Calculated properties

At the DFT-LDA level, the orthorhombic Pt₂InAs (1 0 0) surface [#31] (thickness t = 3.7 Å) shows a surface energy of 1.02 J/m2.
At the GGA-PBE level, the orthorhombic IrCuAl₂ (1 1 0) surface [#67] (thickness t = 4.3 Å) shows a surface energy of 1.58 J/m2.
According to GGA-PBEsol, the (10-10) surface of wurtzite GaN [P63mc] (13.9 Å film) (remark: doubtful: it includes the strain energy of another functional's geometry) has a surface energy of 1.72 J/m2.
At the optB88-vdW level, the monoclinic CsSc₃Au₂Te₆ (1 1 0) surface [#12] (thickness t = 4.0 Å) (remark: doubtful: it includes the strain energy of another functional's geometry) shows a surface energy of 0.46 J/m2.
According to PET-OMat-S (machine-learned potential), the pyrite-type ZnSe₂ (1 1 0) surface (thickness t = 6.7 Å) has a surface energy of 0.32 J/m2.
According to GGA-PBEsol, the tetragonal Cs₂RbI₃ (1 1 0) surface [#139] (thickness t = 11.3 Å) has a surface energy of 0.08 J/m2.
At the GGA-PBE level, the (0 0 1) surface of cassiterite (SnO₂) (thickness t = 6.5 Å) shows a surface energy of 1.60 J/m2.
According to PET-MAD-S 1.6 (machine-learned potential), the monoclinic PtPdTe₄ (0 0 1) surface [#14] (thickness t = 6.6 Å) has a surface energy of 0.16 J/m2.
At the r²SCAN level, the cubic NbFeSb (1 1 0) surface [#216] (thickness t = 16.8 Å) (remark: doubtful) shows a surface energy of 2.12 J/m2.
At the GGA-PBEsol level, the tetragonal Ta₂VC₃ (1 1 0) surface [#139] (thickness t = 6.5 Å) shows a surface energy of 1.71 J/m2.
At the GGA-PBEsol level, the rhombohedral HfZrCN (112̄0) surface [#160] (thickness t = 8.1 Å) shows a surface energy of 3.32 J/m2.
At the PBE+U level, the TiO₂-II (0 0 1) surface (thickness t = 4.9 Å) shows a surface energy of 1.08 J/m2. Measurements on TiO2 (rutile, P42/mnm) find a mean surface energy of 2.2 J/m² (surface enthalpy).
According to GGA-PBE, the hexagonal ordered Hf₀.₅Zr₀.₅N (112̄0) surface [#187] (thickness t = 4.8 Å) has a surface energy of 2.44 J/m2.
According to GGA-PBE, the monoclinic ordered Mg₀.₅Zn₀.₅O (0 1 0) surface [#12] (thickness t = 4.6 Å) has a surface energy of 1.83 J/m2.
At the PET-OMat-S (machine-learned potential) level, the tetragonal MoSi₂ (0 0 1) surface (thickness t = 15.7 Å) shows a surface energy of 2.12 J/m2.
At the LAK level, the trigonal Ga₃As₂Sb (112̄0) surface [#156] (thickness t = 8.3 Å) (remark: doubtful: it includes the strain energy of another functional's geometry) shows a surface energy of 0.56 J/m2.
According to PET-OMat-S (machine-learned potential), the antifluorite Rb₂S (1 1 1) surface [#225] (thickness t = 4.5 Å) has a surface energy of 0.15 J/m2.
At the PET-OMat-S+D3(BJ) (machine-learned potential) level, the γ-Y₂Si₂O₇ (0 1 0) surface (thickness t = 10.8 Å) shows a surface energy of 1.21 J/m2.
At the r2SCAN+D3(BJ) level, the (10-11) surface of B6P [R-3m] (9.5 Å film) (remark: doubtful: it includes the strain energy of another functional's geometry) shows a surface energy of 3.72 J/m2.
At the rev-vdW-DF2 level, the trigonal ordered Cd₀.₅Zn₀.₅O (112̄0) surface [#156] (thickness t = 10.1 Å) (remark: doubtful: it includes the strain energy of another functional's geometry) shows a surface energy of 0.82 J/m2.
At the GGA-PBE level, the Ru (0001) surface (thickness t = 6.4 Å) shows a surface energy of 2.55 J/m2.
According to r2SCAN+rVV10, the C49-TiSi₂ (0 0 1) surface (thickness t = 5.3 Å) (remark: doubtful: it includes the strain energy of another functional's geometry) has a surface energy of 2.02 J/m2.
According to GGA-PBEsol, the cubic CoCuAl (1 1 0) surface [#216] (thickness t = 7.7 Å) has a surface energy of 0.94 J/m2.
According to DFT-LDA, the trigonal MoAlSi (0001) surface [#153] (thickness t = 6.6 Å) (remark: doubtful: it includes the strain energy of another functional's geometry) has a surface energy of 2.51 J/m2.